Simulation summary

Calculations on a single Ir adatom at a close-packed step of fcc Co(100) with RPBE (remark: the same calculation in r2SCAN+rVV10 missed its lab check on barriers; the adatom is metastable, as it's lower once it enters or rearranges the surface) yield a hopping barrier on the upper terrace of 1.018 eV, a hopping barrier along the step's foot of 0.383 eV, a barrier for descending the step by a hop, from its upper edge of 1.448 eV, a Ehrlich-Schwoebel barrier by a hop (descent saddle less terrace saddle) of 0.444 eV, a barrier for descending the step by exchange, from its upper edge of 0.783 eV and a Ehrlich-Schwoebel barrier by exchange (descent saddle less terrace saddle) of -0.221 eV. With PBEsol, we obtain for a single Ru adatom at an A step (with a square microfacet), with Ti in every third site of its edge, of Ru(0001) (remark: the same calculation in r2SCAN+rVV10 missed its lab check on barriers; the adatom is metastable, as it's lower once it enters or rearranges the surface; the added element's arrangement is assumed) a hopping barrier on the upper terrace of 0.758 eV, a hopping barrier along the step's foot of 1.280 eV, a barrier for descending the step by a hop, from its upper edge of 1.209 eV, a Ehrlich-Schwoebel barrier by a hop (descent saddle less terrace saddle) of 0.516 eV, a barrier for descending the step by exchange, from its upper edge of 0.284 eV and a Ehrlich-Schwoebel barrier by exchange (descent saddle less terrace saddle) of -0.409 eV.